- Ti6BN3 [P2_1/m], (20-1) face: r2SCAN meta-GGA adsorption energy of OH by r2SCAN -2.75 eV, adsorption energy of Cl by r2SCAN -3.11 eV, adsorption energy of Cl less that of OH by r2SCAN -0.362 eV
- ZrTi4N [C2/c], (20-1) face, slab: large: r2SCAN meta-GGA adsorption energy of OH by r2SCAN -2.848 eV
- Cs4RuO4 [C2/m], (20-1) face: r2SCAN meta-GGA adsorption energy of OH by r2SCAN -0.58 eV, adsorption energy of OOH by r2SCAN 2.33 eV, adsorption energy of OH less that of OOH by r2SCAN -2.914 eV
- Ti4N3 [R-3m], (10-17) face: r2SCAN meta-GGA adsorption energy of OH by r2SCAN -2.79 eV, adsorption energy of Cl by r2SCAN -3.10 eV, adsorption energy of Cl less that of OH by r2SCAN -0.312 eV